Computed values

At the r2SCAN+U level, RbMnZrF7 [Cmcm] shows an average Rb Bader charge of 0.93 e, an average Mn Bader charge of 1.69 e, an average Zr Bader charge of 2.88 e and an average F Bader charge of -0.79 e. According to r2SCAN+rVV10, FNSi [Pmn2₁] has an average Si Bader charge of 3.26 e, an average N Bader charge of -2.39 e and an average F Bader charge of -0.87 e. At the r2SCAN+rVV10 level, Br₆LiNa₅ [C2/m] shows an average Na Bader charge of 0.87 e, an average Li Bader charge of 0.92 e and an average Br Bader charge of -0.88 e. At the r²SCAN level, Au₄LaSr [Immm] shows an average Sr Bader charge of 1.46 e, an average La Bader charge of 1.69 e and an average Au Bader charge of -0.79 e. At the r2SCAN+rVV10 level, AlBrCl₃Cu [P1] shows an average Cu Bader charge of 0.63 e, an average Al Bader charge of 2.43 e, an average Br Bader charge of -0.71 e and an average Cl Bader charge of -0.78 e. At the r²SCAN level, Ti₂W [P3̄m1] shows an average Ti Bader charge of 0.95 e and an average W Bader charge of -1.90 e. At the r²SCAN level, CaLaSn₄ [Cmcm] shows an average Ca Bader charge of 1.35 e, an average La Bader charge of 1.36 e and an average Sn Bader charge of -0.68 e. According to r²SCAN, Au₂Lu₂Sn [P4₂/mnm] has an average Lu Bader charge of 1.71 e, an average Au Bader charge of -1.51 e and an average Sn Bader charge of -0.40 e. According to r2SCAN+U+rVV10, Au₂F₈Mn [P1̄] has an average Mn Bader charge of 2.06 e, an average Au Bader charge of 1.39 e and an average F Bader charge of -0.61 e. At the r2SCAN+U level, F₆NaNiRb₂ [I4/mmm] shows an average Rb Bader charge of 0.91 e, an average Na Bader charge of 0.91 e, an average Ni Bader charge of 1.74 e and an average F Bader charge of -0.74 e. According to r²SCAN, Al₄Ca₂NiPt₃ [P4̄m2] has an average Ca Bader charge of 1.44 e, an average Ni Bader charge of -1.07 e, an average Pt Bader charge of -3.01 e and an average Al Bader charge of 1.80 e. At the r²SCAN level, Ag₄Au₄Ba₃ [Immm] shows an average Ba Bader charge of 1.35 e, an average Ag Bader charge of -0.21 e and an average Au Bader charge of -0.80 e.